{"compound": "the gas-phase reaction La(iPrCp)3 + HF → La(iPrCp)2F + iPrCpH", "method": "ωB97M-V//PBE0-D3(BJ)", "remark": "not checked against measurements; the saddle lies below the separated products; the reactants first form a complex; the barrier from the reactants' complex may be much higher", "enthalpy of activation at 298 K (one step, relative to separated reactants) [kJ/mol]": -17.5, "one-step free-energy barrier at T = 298 K and p = 1 bar, measured from the isolated reactants [kJ/mol]": 24, "one-step free-energy barrier at T = 500 K and p = 1 bar, measured from the isolated reactants [kJ/mol]": 54, "one-step free-energy barrier at T = 700 K and p = 1 bar, measured from the isolated reactants [kJ/mol]": 84}
{"compound": "homogeneous gas-phase silylation step WO₂Cl₂ + SiH₄ → WO₂(SiH₃)Cl + HCl", "method": "CCSD(T)//ωB97X-D3(BJ)", "remark": "not checked against measurements; its basis overbinds saddles with such heavy atoms, so the barrier is probably too low", "singlet TS enthalpy relative to isolated reactants (T = 298 K) [kJ/mol]": 167.8}
{"compound": "gas-phase reaction AlMe3 + HF → AlMe2F + CH4", "method": "ωB97M-V//PBE0-D3(BJ)", "remark": "not checked against measurements; the reactants first form a complex; the barrier from the reactants' complex may be much higher", "enthalpy of activation at 298 K (one step, relative to separated reactants) [kJ/mol]": -27.7, "one-step free-energy barrier at T = 298 K and p = 1 bar, measured from the isolated reactants [kJ/mol]": 14, "one-step free-energy barrier at T = 500 K and p = 1 bar, measured from the isolated reactants [kJ/mol]": 42, "one-step free-energy barrier at T = 700 K and p = 1 bar, measured from the isolated reactants [kJ/mol]": 71}
{"compound": "gas-phase reaction SeHPh → Se + C6H6", "method": "r²SCAN-D4//PBE0-D3(BJ)", "remark": "not checked against measurements; the program warned about an electronic state; the products need a change of spin", "ΔH‡_298K for a single step [kJ/mol]": 188.4}
{"compound": "ligand-exchange pathway from In(CH₃)₃ + Si₂H₆ to InH(CH₃)₂ + CH₃SiH₂SiH₃ in the gas phase", "method": "CCSD(T)//ωB97X-D3(BJ)", "remark": "not checked against measurements; its basis overbinds saddles with such heavy atoms, so the barrier is probably too low", "singlet TS enthalpy relative to isolated reactants (T = 298 K) [kJ/mol]": 113.4}
{"compound": "gas-phase addition reaction of WOCl₄ with CH₃OH giving W(CH₃O)(OH)Cl₄", "method": "r²SCAN-D4//ωB97X-D3(BJ) (ωB97X-V for some structures)", "remark": "not checked against measurements", "singlet TS enthalpy relative to isolated reactants (T = 298 K) [kJ/mol]": 40.3}
{"compound": "gas-phase reaction Zn(NEt2)2 + H2O → Zn(NEt2)(OH) + HNEt2", "method": "CCSD(T)//PBE0-D3(BJ)", "remark": "not checked against measurements; the saddle lies below the separated products; the reactants first form a complex; the barrier from the reactants' complex may be much higher", "enthalpy of activation at 298 K (one step, relative to separated reactants) [kJ/mol]": -25.3}
{"compound": "gas-phase abstraction Co(tmeda)Cl2 + CH3 → Co(tmeda)Cl + CH3Cl", "system": "tmeda: tetramethylethylenediamine", "method": "ωB97M-V//ωB97X-D3(BJ)", "remark": "this method missed its lab check on activation energies", "transition-state enthalpy relative to the separated reactants at 298 K for the triplet pathway [kJ/mol]": 91.4}
{"compound": "gas-phase reaction ZnH(OtBu) → ZnH(OH) + Me2C=CH2", "method": "ωB97M-V//PBE0-D3(BJ)", "remark": "not checked against measurements", "ΔH‡_298K for a single step [kJ/mol]": 251.6, "Δ‡G (one step, 298 K, 1 bar) [kJ/mol]": 248, "Δ‡G (one step, 500 K, 1 bar) [kJ/mol]": 245, "Δ‡G (one step, 700 K, 1 bar) [kJ/mol]": 242}
{"compound": "homogeneous gas-phase silylation step Ga(CH₃)₃ + SiHCl₃ → Ga(SiCl₃)(CH₃)₂ + CH₄", "method": "CCSD(T)//ωB97X-D3(BJ)", "remark": "not checked against measurements; its basis overbinds saddles with such heavy atoms, so the barrier is probably too low", "singlet TS enthalpy relative to isolated reactants (T = 298 K) [kJ/mol]": 132.4}
{"compound": "the gas-phase reaction TaMe5 + H2O → TaMe4(OH) + CH4", "method": "PBE0-D3(BJ)", "remark": "not checked against measurements; the barrier from the reactants' complex may be much higher", "enthalpy of activation at 298 K (one step, relative to separated reactants) [kJ/mol]": 5.5, "single-step activation entropy from isolated reactants at T = 298 K, p = 1 bar [J/(mol K)]": -161}
{"compound": "gas-phase reaction LiEt → LiH + C2H4", "method": "ωB97M-V//PBE0-D3(BJ)", "remark": "not checked against measurements; the saddle lies below the separated products", "ΔH‡_298K for a single step [kJ/mol]": 74.3, "Δ‡G (one step, 298 K, 1 bar) [kJ/mol]": 78, "Δ‡G (one step, 500 K, 1 bar) [kJ/mol]": 81, "Δ‡G (one step, 700 K, 1 bar) [kJ/mol]": 83}
{"compound": "protolytic elimination of H₂ from SiH₂I₂ + HCOOH to form SiHI₂OCHO in the gas phase", "method": "PBE0-D3(BJ)//ωB97X-D3(BJ)", "remark": "the same calculation in ωB97M-V missed its lab check on activation energies", "singlet TS enthalpy relative to isolated reactants (T = 298 K) [kJ/mol]": 74.4}
{"compound": "gas-phase H₂O activation by Pt(CH₃)₂ through oxidative addition to yield PtH(CH₃)₂(OH)", "method": "ωB97M-V//ωB97X-D3(BJ)", "remark": "this method missed its lab check on activation energies", "singlet TS enthalpy relative to isolated reactants (T = 298 K) [kJ/mol]": 74.5}
{"compound": "the gas-phase reaction PH2(NMe2) → PH3 + MeN=CH2", "method": "r²SCAN-D4//PBE0-D3(BJ)", "remark": "not checked against measurements", "ΔH‡_298K for a single step [kJ/mol]": 284.3}
{"compound": "gas-phase reaction Ge(iBu)Cl3 → GeHCl3 + Me2C=CH2", "method": "CCSD(T)//PBE0-D3(BJ)", "remark": "not checked against measurements", "ΔH‡_298K for a single step [kJ/mol]": 311.3}
{"compound": "gas-phase reaction Al(OEt)3 + H2S → Al(OEt)2(SH) + EtOH", "method": "PBE0-D3(BJ)", "remark": "not checked against measurements; the saddle lies below the separated products; the reactants first form a complex; the barrier from the reactants' complex may be much higher", "enthalpy of activation at 298 K (one step, relative to separated reactants) [kJ/mol]": -38.0, "single-step activation entropy from isolated reactants at T = 298 K, p = 1 bar [J/(mol K)]": -156}
{"compound": "gas-phase reaction SiI3N(C(CH3)(NCH(CH3)2))(CH(CH3)2) → CH3CH(CH3)NC(CH3)NC(CH3)CH3 + SiHI3", "method": "CCSD(T)//PBE0-D3(BJ)", "remark": "the same calculation in ωB97M-V missed its lab check on main-group barriers", "activation enthalpy ΔH‡ at 298 K, one step [kJ/mol]": 212.3}
{"compound": "gas-phase reaction HfI4 + HOSiH2OSiH2OH → Hf(OSiH2OSiH2OH)I3 + HI", "system": "second reactant: a molecular model of a pair of neighbouring silanols; surface modeled: silica", "method": "r²SCAN-D4//ωB97X-D3(BJ)", "remark": "not checked against measurements; a proton relay through the neighboring OH wasn't searched, and can be far lower; another of the model's groups binds in the highest saddle, which may lie too low", "singlet TS enthalpy relative to isolated reactants (T = 298 K) [kJ/mol]": -55.5}
{"compound": "gas-phase abstraction pathway from RhH(CO)₄ + CH₃ to Rh(CO)₄ + CH₄", "method": "PW6B95-D3(BJ)//ωB97X-D3(BJ)", "remark": "the same calculation in ωB97M-V missed its lab check on activation energies", "enthalpy of activation at 298 K (doublet pathway, from separated reactants) [kJ/mol]": -3.4}
{"compound": "gas-phase reaction Hf(iPr)Cl3 → HfHCl3 + propene", "method": "ωB97M-V//PBE0-D3(BJ)", "remark": "not checked against measurements", "ΔH‡_298K for a single step [kJ/mol]": 125.1, "Δ‡G (one step, 298 K, 1 bar) [kJ/mol]": 129, "Δ‡G (one step, 500 K, 1 bar) [kJ/mol]": 131, "Δ‡G (one step, 700 K, 1 bar) [kJ/mol]": 133}
{"compound": "gas-phase reaction AlCl2(NEtMe) → AlCl2(NHMe) + C2H4", "method": "ωB97M(2)//PBE0-D3(BJ)", "remark": "not checked against measurements", "ΔH‡_298K for a single step [kJ/mol]": 315.1}
{"compound": "gas-phase reaction InMe2(NHEt) → InMe2(NH2) + C2H4", "method": "CCSD(T)//PBE0-D3(BJ)", "remark": "not checked against measurements", "ΔH‡_298K for a single step [kJ/mol]": 265.2}
{"compound": "gas-phase reaction Al(nBu)Cl2 → AlHCl2 + C4H8", "system": "C4H8: 1-butene", "method": "CCSD(T)//PBE0-D3(BJ)", "remark": "the same calculation in ωB97M-V missed its lab check", "ΔH‡_298K for a single step [kJ/mol]": 140.5}